Q: What does r2SCAN give for La2AuAl7 [P-4m2, No. 115]?
A: The unscreened Drude plasma frequency ħω_p is 2.34 eV, the lowest of the three principal unscreened plasma energies is 1.83 eV, the lowest bulk plasmon energy is 13.51 eV, the plasmonic FOM (−Re ε/Im ε) at 633 nm is 0.15, the α_s (opaque sample) is 37 % and the VLT (10 nm film) is 17 %.

Task: estimate the r2SCAN result for TaNiP [P21/m].
Answer: unscreened Drude plasma frequency ħω_p 2.38 eV, lowest of the three principal unscreened plasma energies 2.17 eV, lowest bulk plasmon energy 22.54 eV, α_s (opaque sample) 46 %, VLT (10 nm film) 23 % and spectral width of the indefinite-permittivity range 0.00 eV

Q: What does r2SCAN give for Fe2NbGe [Fm-3m, No. 225]?
A: The unscreened Drude plasma frequency ħω_p is 3.72 eV, the lowest bulk plasmon energy is 16.67 eV, the α_s (opaque sample) is 46 %, the VLT (10 nm film) is 22 % and the mean interband ε″ (800–2500 nm) is 24.

Q: What does r2SCAN give for Mg2PtAg [P4/mmm]?
A: The unscreened Drude plasma frequency ħω_p is 7.52 eV, the lowest of the three principal unscreened plasma energies is 7.32 eV, the plasmonic FOM (−Re ε/Im ε) at 633 nm is 1.5, the α_s (opaque sample) is 21 %, the VLT (10 nm film) is 36 % and the spectral width of the indefinite-permittivity range is 0.00 eV.

Task: estimate the r2SCAN result for Ti4GaSn [C2/m, No. 12].
Answer: unscreened Drude plasma frequency ħω_p 3.09 eV, lowest of the three principal unscreened plasma energies 1.75 eV, lowest bulk plasmon energy 16.68 eV, α_s (opaque sample) 45 %, VLT (10 nm film) 20 % and spectral width of the indefinite-permittivity range 0.00 eV

Task: estimate the r2SCAN result for Ag2Au3Zn4 [C2/m].
Answer: unscreened Drude plasma frequency ħω_p 8.46 eV, lowest of the three principal unscreened plasma energies 7.64 eV, lowest bulk plasmon energy 11.24 eV, plasmonic FOM (−Re ε/Im ε) at 633 nm 3.6, α_s (opaque sample) 18 % and VLT (10 nm film) 45 %

Q: What does r2SCAN give for Ti10Al3Sb3 [P-62m, No. 189]?
A: The unscreened Drude plasma frequency ħω_p is 2.19 eV, the lowest of the three principal unscreened plasma energies is 1.82 eV, the lowest bulk plasmon energy is 17.31 eV, the plasmonic FOM (−Re ε/Im ε) at 633 nm is 0.19, the α_s (opaque sample) is 45 % and the VLT (10 nm film) is 28 %.

Q: What does r2SCAN give for SrPd2SbAs [P4/nmm]?
A: The unscreened Drude plasma frequency ħω_p is 4.15 eV, the lowest of the three principal unscreened plasma energies is 2.42 eV, the lowest bulk plasmon energy is 14.06 eV, the plasmonic FOM (−Re ε/Im ε) at 633 nm is 0.91, the α_s (opaque sample) is 38 % and the VLT (10 nm film) is 52 %.

Q: What does r2SCAN give for TiCu3 [Pmmn, No. 59]?
A: The unscreened Drude plasma frequency ħω_p is 3.81 eV, the lowest of the three principal unscreened plasma energies is 3.16 eV, the lowest bulk plasmon energy is 6.41 eV, the α_s (opaque sample) is 44 %, the VLT (10 nm film) is 26 % and the spectral width of the indefinite-permittivity range is 0.00 eV.

Q: What does r2SCAN give for MgPtBi [F-43m, No. 216]?
A: The unscreened Drude plasma frequency ħω_p is 5.86 eV, the lowest bulk plasmon energy is 13.86 eV, the α_s (opaque sample) is 46 %, the VLT (10 nm film) is 46 % and the mean interband ε″ (800–2500 nm) is 7.3.

Q: What does r2SCAN give for LaPd2SnP [P4/nmm, No. 129]?
A: The unscreened Drude plasma frequency ħω_p is 3.94 eV, the lowest of the three principal unscreened plasma energies is 3.43 eV, the lowest bulk plasmon energy is 13.69 eV, the α_s (opaque sample) is 48 %, the VLT (10 nm film) is 31 % and the spectral width of the indefinite-permittivity range is 0.00 eV.

Task: estimate the r2SCAN result for Nb4N5 [I4/m, No. 87].
Answer: unscreened Drude plasma frequency ħω_p 5.05 eV, lowest of the three principal unscreened plasma energies 2.90 eV, lowest bulk plasmon energy 15.50 eV, onset of interband transitions 0.62 eV, plasmonic FOM (−Re ε/Im ε) at 633 nm 0.27 and α_s (opaque sample) 39 %

Task: estimate the r2SCAN result for Ti5MoGa2 [P-4m2, No. 115].
Answer: unscreened Drude plasma frequency ħω_p 3.24 eV, lowest of the three principal unscreened plasma energies 2.94 eV, lowest bulk plasmon energy 17.75 eV, plasmonic FOM (−Re ε/Im ε) at 633 nm 0.16, α_s (opaque sample) 38 % and VLT (10 nm film) 20 %

Task: estimate the r2SCAN result for YScIn2 [P4/mmm, No. 123].
Answer: unscreened Drude plasma frequency ħω_p 3.91 eV, lowest of the three principal unscreened plasma energies 3.52 eV, lowest bulk plasmon energy 12.65 eV, α_s (opaque sample) 46 %, VLT (10 nm film) 24 % and spectral width of the indefinite-permittivity range 0.00 eV

Q: What does r2SCAN give for SrPd4Sn12 [Im-3]?
A: The unscreened Drude plasma frequency ħω_p is 3.22 eV, the lowest bulk plasmon energy is 13.13 eV, the plasmonic FOM (−Re ε/Im ε) at 633 nm is 0.28, the α_s (opaque sample) is 30 %, the VLT (10 nm film) is 17 % and the mean interband ε″ (800–2500 nm) is 66.

Q: What does r2SCAN+rVV10 give for Mg2In2Bi [P4/mbm, No. 127]?
A: The unscreened Drude plasma frequency ħω_p is 6.53 eV, the lowest of the three principal unscreened plasma energies is 5.88 eV, the lowest bulk plasmon energy is 11.71 eV, the plasmonic FOM (−Re ε/Im ε) at 633 nm is 1.9, the α_s (opaque sample) is 15 % and the VLT (10 nm film) is 20 %.

Task: estimate the r2SCAN result for Ra2CaOsO6 [Fm-3m, No. 225].
Answer: unscreened Drude plasma frequency ħω_p 0.77 eV, lowest bulk plasmon energy 0.79 eV, transparency window width above the plasmon energy 0.26 eV, α_s (opaque sample) 79 %, VLT (10 nm film) 84 % and mean interband ε″ (800–2500 nm) 1.8

Task: estimate the r2SCAN result for Sc3Pt2Ga4 [C2/m, No. 12].
Answer: unscreened Drude plasma frequency ħω_p 3.31 eV, lowest of the three principal unscreened plasma energies 2.98 eV, lowest bulk plasmon energy 14.42 eV, α_s (opaque sample) 47 %, VLT (10 nm film) 26 % and spectral width of the indefinite-permittivity range 0.00 eV

Q: What does r2SCAN give for La3Y2Ag3 [Immm]?
A: The unscreened Drude plasma frequency ħω_p is 3.24 eV, the lowest of the three principal unscreened plasma energies is 2.36 eV, the lowest bulk plasmon energy is 10.82 eV, the plasmonic FOM (−Re ε/Im ε) at 633 nm is 0.29, the α_s (opaque sample) is 40 % and the VLT (10 nm film) is 30 %.

Q: What does r2SCAN give for Ta2NbRh3 [Pmma]?
A: The unscreened Drude plasma frequency ħω_p is 5.20 eV, the lowest of the three principal unscreened plasma energies is 4.16 eV, the lowest bulk plasmon energy is 10.21 eV, the plasmonic FOM (−Re ε/Im ε) at 633 nm is 0.10, the α_s (opaque sample) is 35 % and the VLT (10 nm film) is 18 %.

Task: estimate the r2SCAN result for Pd2Pt3In2 [C2/m, No. 12].
Answer: unscreened Drude plasma frequency ħω_p 5.31 eV, lowest of the three principal unscreened plasma energies 4.51 eV, plasmonic FOM (−Re ε/Im ε) at 633 nm 0.39, α_s (opaque sample) 36 %, VLT (10 nm film) 28 % and spectral width of the indefinite-permittivity range 0.00 eV

Task: estimate the r2SCAN result for ZrCo2Ge2 [I4/mmm].
Answer: unscreened Drude plasma frequency ħω_p 3.49 eV, lowest bulk plasmon energy 18.55 eV, α_s (opaque sample) 48 %, VLT (10 nm film) 29 % and mean interband ε″ (800–2500 nm) 31

Task: estimate the r2SCAN result for BaPdAuGa2 [P4/nmm].
Answer: unscreened Drude plasma frequency ħω_p 4.46 eV, lowest of the three principal unscreened plasma energies 2.86 eV, lowest bulk plasmon energy 11.03 eV, plasmonic FOM (−Re ε/Im ε) at 633 nm 0.84, α_s (opaque sample) 33 % and VLT (10 nm film) 34 %

Q: What does r2SCAN give for ZnAl [Cm]?
A: The unscreened Drude plasma frequency ħω_p is 10.93 eV, the lowest of the three principal unscreened plasma energies is 10.68 eV, the lowest bulk plasmon energy is 14.50 eV, the plasmonic FOM (−Re ε/Im ε) at 633 nm is 0.67, the α_s (opaque sample) is 13 % and the VLT (10 nm film) is 9 %.

Task: estimate the r2SCAN result for TaV2Ir [P42/mmc].
Answer: unscreened Drude plasma frequency ħω_p 3.72 eV, lowest bulk plasmon energy 10.60 eV, plasmonic FOM (−Re ε/Im ε) at 633 nm 0.12, α_s (opaque sample) 34 %, VLT (10 nm film) 11 % and spectral width of the indefinite-permittivity range 0.00 eV

Task: estimate the r2SCAN result for AgAl5 [P4/mmm, No. 123].
Answer: unscreened Drude plasma frequency ħω_p 9.60 eV, lowest of the three principal unscreened plasma energies 7.44 eV, lowest bulk plasmon energy 15.56 eV, plasmonic FOM (−Re ε/Im ε) at 633 nm 1.0, α_s (opaque sample) 13 % and VLT (10 nm film) 8 %

Task: estimate the r2SCAN result for Zr3Ru2Ga4 [C2/m, No. 12].
Answer: unscreened Drude plasma frequency ħω_p 3.07 eV, lowest of the three principal unscreened plasma energies 2.48 eV, lowest bulk plasmon energy 16.71 eV, α_s (opaque sample) 45 %, VLT (10 nm film) 23 % and spectral width of the indefinite-permittivity range 0.00 eV

Task: estimate the r2SCAN result for YZr2Ga [Cmcm, No. 63].
Answer: unscreened Drude plasma frequency ħω_p 2.97 eV, lowest of the three principal unscreened plasma energies 2.23 eV, lowest bulk plasmon energy 14.09 eV, plasmonic FOM (−Re ε/Im ε) at 633 nm 0.36, α_s (opaque sample) 40 % and VLT (10 nm film) 33 %

Task: estimate the r2SCAN result for Mg3Sb [I4/mmm, No. 139].
Answer: unscreened Drude plasma frequency ħω_p 5.18 eV, lowest bulk plasmon energy 13.03 eV, plasmonic FOM (−Re ε/Im ε) at 633 nm 0.27, α_s (opaque sample) 35 %, VLT (10 nm film) 19 % and spectral width of the indefinite-permittivity range 0.00 eV

Q: What does r2SCAN give for ZrNi6Al [P4/mmm, No. 123]?
A: The unscreened Drude plasma frequency ħω_p is 2.95 eV, the lowest of the three principal unscreened plasma energies is 2.73 eV, the lowest bulk plasmon energy is 16.09 eV, the plasmonic FOM (−Re ε/Im ε) at 633 nm is 0.21, the α_s (opaque sample) is 39 % and the VLT (10 nm film) is 16 %.

Q: What does r2SCAN give for ScWSi [Pnma, No. 62]?
A: The unscreened Drude plasma frequency ħω_p is 3.14 eV, the lowest of the three principal unscreened plasma energies is 2.50 eV, the lowest bulk plasmon energy is 18.71 eV, the α_s (opaque sample) is 49 %, the VLT (10 nm film) is 23 % and the spectral width of the indefinite-permittivity range is 0.00 eV.

Q: What does r2SCAN give for HfAuZn [P-62m, No. 189]?
A: The unscreened Drude plasma frequency ħω_p is 2.93 eV, the lowest of the three principal unscreened plasma energies is 0.56 eV, the lowest bulk plasmon energy is 13.17 eV, the α_s (opaque sample) is 45 %, the VLT (10 nm film) is 18 % and the spectral width of the indefinite-permittivity range is 0.28 eV.